Computed values

We ran HSE06 on r2SCAN geometries on an In atom (neighbours O at 2.10, 2.11, 2.14, 2.16 and 2.25 Å; nearest metal In at 3.23 Å; 2.61 Å from the defect) at interstitial H (charge +1; as a hydroxyl; nearest metals In at 2.6 Å, In at 2.7 Å, In at 2.7 Å, In at 2.9 Å and In at 2.9 Å) in In$_{2}$O$_{3}$ (amorphous) (remark: such values missed their lab check, which had only other elements; a learned potential made the glass) and found that its quadrupole coupling C_Q of ¹¹⁵In is -215 MHz and its field-gradient asymmetry η is 0.79. When a Hf atom (bonded to 6 O at 2.00 to 2.25 Å; 2.3 Å from the defect's centre; 4.0 Å into the monoclinic HfO2 from the interface) at an O vacancy (charge +2; 5.9 Å into the monoclinic HfO2 from the interface) in a stack of (001)-oriented monoclinic HfO$_{2}$ on amorphous SiO$_{2}$ is calculated with PBEsol ΔSCF on HSE06 geometries (remark: atoms' shifts narrowly missed their lab check; one small model of the interface; the frozen core made Hf's shifts 21% too large in test molecules), the core-level Hf 4f binding-energy shift (relative to the same atom without the defect) is 0.48 eV, the initial-state part of the Hf 4f shift (relative to the same atom without the defect) is 0.47 eV and the final-state (screening) part of the Hf 4f shift (relative to the same atom without the defect) is 0.01 eV. We ran RPBE on r2SCAN geometries on one impact of a neutral 75 eV Ar atom on F-Si(100)(2×1) with one Si-F bond on each dimer atom (normal incidence, aimed at a point 0.1 Å from the middle of the widest gap between the top atoms, trajectory passing 1.89 Å from a Si atom 1.2 Å below the top and 0.15 Å from a Si atom 2.5 Å below the top, slab at 0 K, at peak force on the projectile) (remark: not checked against measurements; one trajectory, not a mean) and found that its potential energy (relative to the slab at rest and the projectile far away) is 35.60 eV. When an O vacancy holding one H in amorphous In-W-Zn oxide (In:W:Zn = 3:1:2) (charge 0, with H bonded to In at 1.85 Å, In at 2.07 Å, and 2.55 Å from the nearest O) is calculated with DFT-r2SCAN (remark: a learned potential made the glass), the Bader charge of H is -0.45 e. We ran DFT-r2SCAN on H at an interstitial site in amorphous In-Ga-Mg oxide (In:Ga:Mg = 1:1:1 at. ratio) (154-atom model no. 3) (remark: a learned potential made the glass; not checked against measurements; the RPA puts such levels lower in energy) and found that its transition level below conduction band (+1/-1, between each charge's most stable site, counting only the hydride at -1) is -0.72 eV and its transition level below conduction band (+1/-1, between each charge's most stable site) is -0.43 eV. We ran a mean-field microkinetic model on rev-vdW-DF2 (worse than guessing on published processes) on thermal ALD of Cu on Cu(111) from [Cu(Me-amd)]2, then chd (doses: 10 Pa for 2 s then 100 Pa for 10 s, with 5 s purges, Me-amd: N,N'-dimethylacetamidinate, chd: 1,3-cyclohexadiene) (remark: this model missed its lab check; the precursor already loosens a ligand as it lands; the model has no sink for the precursor's carbon, so any that stays limits growth; unlimited, CVD-like growth from an endless supply of gas) and found that its net Cu growth per cycle (200 °C) is 300 atoms/nm² and its net Cu growth per cycle (300 °C) is 27000 atoms/nm². When an ordered monolayer of the thiol C6H6S (R-SH → RS* + ½ H2, R = phenyl) on pristine Ni(111) (2-molecule cell, 4.81 molecules/nm²) is calculated with optB88-vdW on rev-vdW-DF2 geometries (remark: not checked against measurements; uncertain by about 0.2 μB), the change in the ferromagnetic slab's spin moment on coating is -0.4 μB per molecule. When perovskite-phase CaTiO$_{3}$ with 1 lanthanum and 1 sodium co-substituted for calcium in every 8 formula units (Pm-symmetry configuration, lowest in energy of those found, stress σ = 0) is calculated with r2SCAN+rVV10 (remark: not checked against measurements), the mean bond length of Ca is 2.482 Å, the shortest bond of Ca is 2.317 Å, the effective coordination number of Ca is 7.9, the largest displacement of Ca from its ideal site is 0.27 Å, the mean bond length of Na is 2.534 Å and the shortest bond of Na is 2.312 Å. We ran DFT-r2SCAN on interstitial O in amorphous InGaZnO4 (cooled at 270 K/ps) (mean over sites) (remark: a learned potential made the glass; not checked against measurements; it may sooner change its charge at some sites; a lower hop is often missed) and found that its lowest single-hop barrier (charge -2, the spare oxide ion moves on) is 0.75 eV. When the gas-phase dissociative electron attachment e⁻ + Nb(SiMe3)Cl4 → Nb(SiMe3)Cl3⁻ + Cl is calculated with PBE0-D3(BJ)//ωB97X-D3(BJ) (remark: not checked against measurements), the thermochemical threshold energy at 0 K is 1.08 eV. We ran RPBE ΔSCF on r2SCAN+rVV10 geometries on an O atom (in C9H21O3Ti; bonded to C and Ti; accepting an H bond from N; one of 3 alike) of the adsorbed product of the step N-H* + Ti(OiPr)4 → N-Ti(OiPr)3* + iPrOH on NH-terminated TiN(111) (1 ML of NH on the sites of the next N layer) (surface concentration Γ = 1.08 nm⁻²) (remark: not checked against measurements; an idealized termination; the product may have lower forms; the hole is probably overscreened in this small cell) and found that its core-level O 1s binding-energy shift (relative to O bonded to C and Ti in gaseous Ti(OiPr)4, after adding the adsorbate-free surface's work function) is -1.85 eV. We ran r2SCAN+rVV10 on Hf$_{0.5}$Zr$_{0.5}$O$_{2}$ with the monoclinic P21/c structure and dual cation substitution by Al (12.5%) and Mo (6.25%) (zero pressure, one Hf$_{13}$Zr$_{13}$Al$_{4}$Mo$_{2}$O$_{64}$ SQS) and found that its mean static permittivity (at fixed strain) is 21.7, its lowest principal static permittivity (at fixed strain) is 15.6, its middle principal static permittivity (at fixed strain) is 21.0 and its highest principal static permittivity (at fixed strain) is 28.5. When an O atom (bonded to 2 Al at 1.83 to 1.89 Å and 1 Ga at 1.91 Å; 2.5 Å from the defect's centre; 1.0 Å into the amorphous Al2O3 from the interface at the Ga face (0001) of Al0.25Ga0.75N) at an O vacancy (charge 0; 3.0 Å into the amorphous Al2O3 from the interface at the Ga face (0001) of Al0.25Ga0.75N) in a stack of Al$_{2}$O$_{3}$ on (0001)-oriented Al$_{0.25}$Ga$_{0.75}$N is calculated with HSE06 ΔSCF (remark: atoms' shifts narrowly missed their lab check; one small model of the interface; the glass has partly ordered), the core-level O 1s binding-energy shift (relative to the same atom without the defect) is -0.30 eV. When the 8-formula-unit SrTiO$_{3}$ perovskite supercell with 1 Ca substituted for Sr and 1 Zr for Ti (single SQS, zero stress, space group P1, pseudocubic axes with a ≤ b ≤ c) is calculated with DFT (LDA) (remark: not checked against measurements), the lattice constant a is 3.869 Å, the lattice constant b is 3.875 Å, the lattice constant c is 3.876 Å and the volume per formula unit is 58.11 Å³. We ran PBE0-D3(BJ)//ωB97X-D3(BJ) on an intermediate of the gas-phase ligand exchange TaCp(CO)4 + AlCl3 → TaCl(CO)4 + AlCpCl2 (S = 0, new bonds formed and old bonds not yet broken) (remark: not checked against measurements) and found that its enthalpy at 298 K relative to the separated reactants is 4.5 kJ/mol. When vacancy-mediated lanthanum diffusion in RuTi in Pm$\bar{3}$m (on the Ti sublattice, in a pair with one Ti vacancy) is calculated with PBEsol on r2SCAN geometries (remark: the same calculation in r2SCAN missed its lab check; an upper bound), the activation energy of diffusion at a fixed vacancy concentration is 2.17 eV. When the fragmentation Hf(CH$_{2}$)(CH$_{3}$)(a) → Hf(CH$_{3}$)(a) + CH$_{2}$(a) on (210)-oriented HfSi with silicon termination (axis convention b < c < a) is calculated with rev-vdW-DF2, the Hf-C distance in the transition state (breaking bond) is 3.84 Å, the magnitude of the transition state's imaginary frequency (rigid slab) is 44 cm-1, the net Bader charge on the adsorbate in the transition state is -0.76 e and the zero-point correction to the forward barrier is 0.02 eV. When interstitial oxygen complexed with indium on the gallium site ($\mathrm{O_{i}}$–$\mathrm{In_{Ga}}$) in β-Ga$_{2}$O$_{3}$ (charge -1, spin 1/2, on the Ga site with 6 O at a mean 2.00 Å, about C1 symmetry, nucleus: Ga with 6 O at 1.92 to 2.13 Å, 2.68 Å from the atom with the most spin) is calculated with r2SCAN on HSE06 geometries (remark: this charge is never the stable one), the quadrupole coupling eQVzz/h of ⁶⁹Ga is 18.2 MHz and the net spin on the atom (in its Voronoi cell) is -0.003 electrons. When a Sb atom (in C6H18ClSb2Si2; bonded to Cl and Sb, and to O of the surface) of the adsorbed product of the step O-SbCl2* + Sb(SiMe3)3 → O-SbCl(Sb(SiMe3)2)* + SiMe3Cl (earlier: SbCl3 binds at O-H and loses Cl as HCl) on SiO$_{2}$(101) (α-cristobalite, single SiOH: 4.9 nm⁻²) (surface concentration Γ = 0.61 nm⁻²) is calculated with HSE06 ΔSCF on r2SCAN+rVV10 geometries (remark: its lab check passed, but had no case like this; its calibration, in a metal, may not carry over; the product may have lower forms; less sure, as electrons probably drifted into a level that the hole pulls down), the core-level Sb 3d5/2 binding energy (from the vacuum level of the adsorbate-free surface, calibrated to one measured line) is 535.56 eV. When an O atom (bonded to 1 In and 2 Ga; 2.82 Å from the defect) at an O vacancy (charge +2; the missing O was bonded to 2 Ga and 1 Zn; nearest metals Ga at 2.0 Å, Ga at 2.3 Å, Ga at 2.6 Å, Zn at 2.7 Å and In at 3.4 Å) in In-Ga-Zn oxide (amorphous, 1:4:1 metal atomic ratio) is calculated with LAK on r2SCAN geometries (remark: such values missed their lab check; a learned potential made the glass; includes a lasting rearrangement of the glass), the quadrupole coupling C_Q of ¹⁷O is 5.67 MHz. We ran ωB97M-V/C-PCM//B3LYP-D4 on Si–C bond cleavage in the SiC or SiCO cluster model SiF$_{3}$-C(SiH$_{3}$)$_{3}$ by F⁻ in aqueous solution (microsolvated by 3 extra waters, 1 mol/L etchant, associative route) (remark: this method missed its lab check; rough, as its top isn't a saddle) and found that its Gibbs energy barrier at 25 °C (largest rise from the reactants or any minimum reached first) is 96.3 kJ/mol and its log10 of the Eyring rate per bond in s⁻¹ (25 °C, 1 mol/L of etchant) is -4.1. We ran r2SCAN molecular dynamics on a recoiling Si atom in SiC in P6$_{3}$mc (4H, one of the inequivalent sites, 4 bonds to C, 192-atom cell, T = 0 K, recoil ~3° off [000$\bar{1}$], 68° off the vector to a bonded neighbor, impact parameter b = 0.2 Å for C lying 3.1 Å ahead, E$_{PKA}$ = 42.8 eV, single run) and found that its potential energy over the perfect crystal's (at 3.28 fs) is 2.39 eV, its potential energy over the perfect crystal's (at 5.27 fs) is 4.51 eV, its potential energy over the perfect crystal's (at 7.32 fs) is 7.05 eV, its potential energy over the perfect crystal's (at 10.88 fs) is 16.52 eV, its potential energy over the perfect crystal's (at 16.62 fs) is 21.07 eV and its potential energy over the perfect crystal's (at 24.49 fs) is 18.51 eV. We ran r2SCAN+rVV10 on zinc blende Zn$_{0.67}$Mg$_{0.33}$O with S on 4.17% of the anion sites (zero pressure, one Zn$_{32}$Mg$_{16}$O$_{46}$S$_{2}$ SQS) (remark: not checked against measurements) and found that its lattice constant a is 4.574 Å. When yttrium on the tantalum site ($\mathrm{Y_{Ta}}$) in Ta$_{2}$C in P$\bar{3}$m1 (rich limits from the elemental reference phases or the onset of spontaneous vacancy formation, neglecting secondary compound phases) is calculated with RPBE on r2SCAN geometries (remark: not checked against measurements), the solution energy (Ta-rich, Y from bulk Y) is 2.02 eV and the solution energy (C-rich, Y from bulk Y) is 1.03 eV.